AlScInLuO₆ in R3 | DFT-HSE06 (remark: doubtful: it includes the strain energy of another functional's geometry) | ΔE_mix vs. R3 Lu₂ScAlO₆ and R3 In₂ScAlO₆: -4.242 meV/atom